DFT results

| Compound | Case | Functional | Remark | Result |
|---|---|---|---|---|
| α-quartz SiO2(0001) with 9.7 geminal silanols per nm² | etch step (*O)2SiF(OH) + HCl(g) → (*O)2SiClF + H2O(g) (HCl replacing OH), 1.44 nm² cell | r²SCAN+rVV10 | not checked against measurements | adsorption energy before reaction (negative if bound) -0.30 eV; reaction energy (from the separated reactants to the separated products) 0.66 eV; reaction energy (from the separated reactants to the adsorbed products, before desorption) 0.11 eV; desorption energy of the gaseous product 0.55 eV |
| Si(001)-2x1:Cl | reaction SiH4(g) + Cl* → H* + SiH3Cl(g) (exchange with a surface group; the two bonds swap partners) at a surface Si atom, cell cross-section 2.36 nm² parallel to the surface | HSE06-D3(BJ)//r²SCAN+rVV10 | not checked against measurements | adsorption energy before reaction (negative if bound) -0.18 eV; reaction energy (from the separated reactants to the separated products) 0.03 eV; reaction energy (from the separated reactants to the adsorbed products, before desorption) 0.01 eV |